First-principles data

GaS/Ga₂S₃ heterobilayer with polar α-In₂Se₃-type Ga₂S₃, (1×1)/(1×1) heterostructure, polar layer lattice-matched by strain and polarized away from the GaS on its six-coordinate side
functional: optB86b-vdW
remark: not checked against measurements
ΔEv (GaS edge minus polar-layer edge): 0.550 eV
valence band edge Ev of GaS referenced to the vacuum level beneath the polar layer: -4.917 eV

CO2 adsorbed on amorphous InGaZnO4 with 6.9 OH per nm², coverage 0.86 per nm², reacted: CHO3 (with OH from the surface, on In and Zn)
functional: ωB97M-V//r²SCAN+rVV10
remark: not checked against measurements; one small patch, and a learned potential made the glass; the surface is metastable, as it has a lower form; other products may be lower
reactive adsorption energy from the gas (negative if exothermic): -1.03 eV

amorphous SiO2 with 4.1 Si-CH3 per nm², O atom (in a molecule with no bond to the surface; bonded to H and S; donating an H bond to O) of intact adsorbed MeSO3H, coverage 0.69 per nm²
functional: HSE06 ΔSCF on r²SCAN+rVV10 geometries
remark: not checked against measurements; one small patch, and a learned potential made the glass
core-level O 1s binding-energy shift (relative to O bonded to H and S in gaseous MeSO3H): -2.02 eV

AlBr3 adsorbed on hydroxylated α-Al2O3(0001), with 15.3 bridging OH per nm², coverage 0.73 per nm², intact
functional: r²SCAN+rVV10
remark: not checked against measurements; counts from the monomer, though the vapour can be largely dimers
adsorption energy (negative if bound): -2.98 eV

reaction Co(acac)3* → Co(acac)2* + acac* on Al/Co-terminated CoAl(110), acac: acetylacetonate
functional: RPBE//rev-vdW-DF2
remark: this method puts whole depositions too far uphill
ΔEr (each adsorbed species calculated separately): -0.80 eV

cubic Rh (space group Fm3̄m, no. 225), bound vacancy–oxygen pair, oxygen with 3 Rh in its first coordination shell
functional: r²SCAN
remark: not checked against measurements
vacancy trapping energy of interstitial oxygen neglecting zero-point energy (positive when trapping is favorable): 1.54 eV
binding energy Eb between the vacancy and the O interstitial (zero-point vibrations included, positive if binding is favourable): 1.57 eV

gas-phase reaction Sb(CF3)Cl2 → SbCl2 + CF3
functional: a collision-limit estimate on CCSD(T)//PBE0-D3(BJ)
remark: not checked against measurements
upper limit of log10 k∞ (k∞ in s⁻¹) at 200 °C: -5.3
upper limit of log10 k∞ (k∞ in s⁻¹) at 300 °C: -1.1
upper limit of log10 k∞ (k∞ in s⁻¹) at 400 °C: 1.9

the gas-phase dissociation BEtCl → BEt + Cl
functional: PBE0-D3(BJ)//ωB97X-D3(BJ)
remark: not checked against measurements
BDE at 0 K: 4.42 eV

interstitial Al in amorphous Al₂SiO₅, mean over the most stable site of each cell
functional: HSE06 on r²SCAN geometries
remark: not checked against measurements; a learned potential made the glass; a charge between them is left out, as it didn't stay on the guest
(3+/+) level relative to the valence band maximum: 3.60 eV

non-crystalline In–Ga–Zn oxide with [In]:[Ga]:[Zn] = 3:1:2, H atom (of a hydroxyl; nearest O at 1.024 and 1.54 Å; its O has Zn at 1.97 Å (which has 3 O), In at 2.15 Å (6 O), In at 2.35 Å (5 O)) at an O vacancy holding two H (charge +2; as one H on metal and a hydroxyl; the missing O was bonded to 1 In, 1 Ga and 2 Zn; nearest metals Zn at 1.7 Å, Ga at 2.0 Å, Zn at 2.1 Å, In at 3.0 Å and Ga at 3.4 Å)
functional: LAK on r²SCAN geometries
remark: such values missed their lab check, which had only other elements; a learned potential made the glass; includes a lasting rearrangement of the glass
C_Q (e²qQ/h) of ²H: 0.136 MHz
asymmetry ηQ of the quadrupole coupling tensor: 0.07

reaction MoF6(g) + 7 SiH2I2(g) → MoSi2(s) + 3/2 SiF4(g) + 7/2 SiI4(g) + 7 H2(g)
functional: RPBE//rev-vdW-DF2
remark: this method missed its lab check, putting depositions too far uphill
reaction energy (electronic): -6.75 eV
reaction free energy at 200 °C with each gas at 1 bar: -8.24 eV
reaction free energy at 300 °C with each gas at 1 bar: -8.51 eV
reaction free energy at 400 °C with each gas at 1 bar: -8.79 eV

clean (110)-oriented RuAl surface, Nb atom (in Cl3Nb; bonded to 3 Cl, and to 2 Ru and 2 Al of the surface) of reacted NbCl5 (split into Cl3Nb (on Al and Ru) and 2 × Cl (on Al and Ru)), 1.00 nm⁻² coverage
functional: RPBE ΔSCF on r²SCAN+rVV10 geometries
remark: its lab check passed, but had no case like this; its calibration, in a metal, may not carry over; other products may be lower; less sure for a transition metal in a compound
Nb 3d5/2 core-level binding energy (CLBE, Fermi-level reference, aligned to one measured peak): 204.34 eV

gaseous SnBr⁻, triplet, anion of: tin monobromide
functional: ωB97M-V//ωB97X-D3(BJ)
remark: the singlet is spin-contaminated, so the true gap is probably about twice this
singlet–triplet electronic energy gap (ES − ET): 0.19 eV

non-crystalline In–Ga–Zn oxide with [In]:[Ga]:[Zn] = 4:2:3, O atom (bonded to 1 In, 1 Ga and 2 Zn; 2.89 Å from the defect) at an O vacancy holding two H (charge +2; as one H on metal and a hydroxyl; the missing O was bonded to 4 In; nearest metals In at 2.1 Å, In at 2.3 Å, In at 2.6 Å, In at 2.6 Å and In at 3.3 Å)
functional: r²SCAN
remark: not checked against measurements; a learned potential made the glass; without the cell's charged background, about 0.2 eV higher per unit of positive charge; with the core hole its sign may differ
initial-state O 1s core-level binding energy shift relative to the O average in the defect-free film: -0.02 eV
initial-state oxygen 1s core-electron binding energy minus that of the same atom without the defect: 0.14 eV

gas-phase ion-pair formation e⁻ + CH2(SiMe3)2 → CH2SiMe3⁻ + SiMe3⁺ + e⁻, parent molecule: bis(trimethylsilyl)methane
functional: ωB97M-V//ωB97X-D3(BJ)
remark: not checked against measurements
thermodynamic threshold energy at 0 K: 9.21 eV

Ru(0001) surface carrying 1.3 adsorbed nitrogen atoms per nm², with no termination before adsorption, 0.76 nm² supercell
functional: r²SCAN+rVV10
remark: from a provisional projection
mean N-Ru ICOHP (added N bonded to 3 Ru, in an hcp hollow): -5.20 eV
mean N-Ru bond order ICOBI (added N bonded to 3 Ru, in an hcp hollow): 0.77

CH₃NCH(ads) on Mo(321)
functional: rev-vdW-DF2
remark: this method missed its lab check
ΔE_form with CH₄, NH₃ and H₂ gases as the energy reference: 0.74 eV

interstitial O in a stack of monoclinic ZrO₂(010) sandwiched between TiN(001) electrodes, inside the monoclinic ZrO₂ film, 9.2 Å off the outer plane of electrode atoms at interface no. 2, 9.2×10¹³ defects per square centimeter
functional: HSE
remark: one site in one model; the defect moves or rebonds away from this site; includes a wider rearrangement of the stack; a lone defect's would differ; only one void was searched; not checked against measurements
formation energy at the metal gate Fermi level, chemical potential from O₂ molecules: -3.66 eV

thermal ALD recipe for PtSi (pulse order: Pt(CH₃)₂(CO)₂, SiH₂I₂) on PtSi(011) with Si surface termination (b < a < c cell), doses: 10 Pa for 2 s then 100 Pa for 10 s, with 5 s purges
functional: a mean-field microkinetic model on rev-vdW-DF2 (worse than guessing on published processes)
remark: this model missed its lab check; growth from the precursor alone may be false; the model has no sink for the precursor's carbon, so any that stays limits growth; saturation is unsure, as dense layers rebuild the surface; no growth of PtSi, with solid C favoured; that may be false, as this functional puts deposition too far uphill; not yet steady
net per-cycle Pt growth at 200 °C: 0.011 atoms/nm²
net per-cycle Si growth at 200 °C: 0.011 atoms/nm²

gas-phase reaction ZnI2 + H2S → ZnI(SH) + HI
functional: CCSD(T)//PBE0-D3(BJ)
remark: not checked against measurements; the saddle lies below the separated products; the barrier from the reactants' complex may be much higher
ΔH^‡ at 298 K for one step, referenced to isolated reactants: 53.2 kJ mol⁻¹

gaseous (CH3)2COH
functional: ωB97M-V//ωB97X-D3(BJ)
remark: not checked against measurements; the ion is at best metastable
adiabatic electron affinity (EA_a): -0.10 eV

hydroxylated monoclinic ZrO₂(1̄11) with 4.5 bridging OH/nm², reaction O-H* + O-Zr(NMe2)3* → (O)2Zr(NMe2)2* + HNMe2 (later ligand exchange; following O-H* + Zr(NMe2)4 → O-Zr(NMe2)3* + HNMe2; the grafted Zr is bonded to two O of the surface), 1.33 nm² supercell
functional: transition-state theory on rev-vdW-DF2//r²SCAN+rVV10
remark: r2SCAN+rVV10 missed its lab check on barriers; the products lie above the transition state
log10 of the rate constant in s⁻¹ at 100 °C: 0.2
log10 of the rate constant in s⁻¹ at 200 °C: 3.0
log10 of the rate constant in s⁻¹ at 300 °C: 4.8
log10 of the rate constant in s⁻¹ at 400 °C: 6.1

Au on Zr(0001) in pseudomorphic registry
functional: r²SCAN+rVV10
remark: this method missed its lab check on wetting; the slab's magnetism may be an artefact
per-atom energy of deposited monolayer 1 relative to the unstrained bulk metal (negative if the film wets the substrate): -0.88 eV
formation energy per atom of monolayer 2 relative to the unstrained bulk metal: 0.21 eV
formation energy per atom of monolayer 3 relative to the unstrained bulk metal: 0.26 eV
change in surface energy on adding the first monolayer, relative to the bulk metal: -1.55 J/m²
mean adatom binding energy in the first ML, gas-phase atom reference (positive = bound): 4.69 eV
subsurface burial energy of the first monolayer, per atom (negative if burial is favored): 0.43 eV

diamond cubic Si (space group Fd3̄m, no. 227), Al-C pair (Al_Si–Cᵢ), minimum-energy configuration at every charge state
functional: DD-r²SCAN
relaxation volume ΔV_rel of the 0 charge state: 11.6 Å^3
min. slope of formation energy vs. (001) biaxial tensile strain across orientational variants of the defect, charge 0: -165 meV/%
(dE_f/dε_∥)_max over orientations, (001) biaxial strain, tension positive, q = 0: 58 meV/%
rate of change of the formation energy with uniaxial-stress tensile strain along [110], q = 0, lowest value over orientations: -77 meV/%
dE_f/dε for uniaxial stress ∥ [110] (ε > 0 in tension, q = 0, max. over orientations): 102 meV/%

O₂ adsorbed on CoSi(100) exposing both Co and Si atoms
functional: RPBE//rev-vdW-DF2
remark: the same calculation in rev-vdW-DF2 missed its lab check on binding energies; some starts fell apart, so it may be short-lived
adsorption free energy in the harmonic approximation at 200 °C and 10 Pa: -0.47 eV
adsorption free energy in the harmonic approximation at 300 °C and 10 Pa: -0.22 eV
adsorption free energy in the harmonic approximation at 400 °C and 10 Pa: 0.03 eV

the aqueous cleavage of the Si-N bond of Si(NH2)(OH)2-NHSiH3 (a cluster model of silicon nitride) by HF with H3O⁺, 3 further explicit waters, etchant at 1 mol/L, its parts already together, associative path
functional: ωB97M-V/C-PCM//B3LYP-D4
remark: this method missed its lab check
ΔG of the reactant complex vs. separated reactants (25 °C): -22.6 kJ mol⁻¹
Gibbs energy of activation Δ‡G for TS1 measured from the isolated reactants (formation of the Si-F bond, 25 °C): -17.8 kJ mol⁻¹
Gibbs free energy of the first intermediate (adduct) relative to the separated reactants at 25 °C: -58.0 kJ mol⁻¹
TS2 free energy referenced to the free reactants (H-transfer step, T = 25 °C): -49.8 kJ mol⁻¹
Gibbs free energy of the second intermediate (adduct) relative to the separated reactants at 25 °C: -86.2 kJ mol⁻¹
G(product complex) − G(separated reactants) at 25 °C: -131.1 kJ mol⁻¹

gas-phase reaction Ir(EtCp)(C2H4)2 + NH3 → Ir(NH2)(C2H4)2 + EtCpH
functional: ωB97M-V//PBE0-D3(BJ) in PySCF
remark: not checked against measurements
ΔH_298K for the reaction: 225.3 kJ mol⁻¹

a shorted capacitor of tetragonal (P4mm) PbTiO3 (001) between TiN(001) electrodes, 16 cation planes thick, ending in TiO2 below and PbO above, rock-salt TiN strained to fit the film, abrupt single-domain model
functional: r²SCAN+rVV10
remark: not checked against measurements; the electrode is strained by up to 8.1%
Eup − E_down per unit area: 1.88 J/m²

CH₃C(O)₂CHC(CH₃)O* → acac* + O* on the Ni(111) surface, acac: acetylacetonate
functional: rev-vdW-DF2
remark: not checked against measurements
ΔEr (each adsorbed species calculated separately): -1.05 eV

Pt/o-Hf₀.₅Zr₀.₅O₂/Pt stack in short circuit ((001)-oriented Pca2_1 film, (110)-oriented metal), ordered alloy, 8 cation layers thick, Pt (fcc) strained to the film's in-plane lattice, single-domain state, abrupt interfaces, polarization zero at cubic fluorite, layer 1 on the negative bound-charge side
functional: r²SCAN+rVV10
remark: not checked against measurements; the electrode is strained by up to 5.7%; an electrode reconstructed
average cation Bader charge in cation layer 7: 2.67 e
average cation Bader charge in cation layer 8: 2.51 e

Cu (space group Fm-3m), (13 11 -1) surface, unreconstructed, vicinal to (110)
functional: RPBE on rescaled PBEsol geometries
remark: not checked against measurements
work function: 4.17 eV

reaction CH2C* → CH2* + C* on Si-terminated HfSi(210) (axes b < c < a)
functional: harmonic transition-state theory on RPBE//rev-vdW-DF2
decadic logarithm of the forward rate coefficient in s⁻¹ at 200 °C: -9.5
decadic logarithm of the forward rate coefficient in s⁻¹ at 300 °C: -5.6
decadic logarithm of the forward rate coefficient in s⁻¹ at 400 °C: -2.8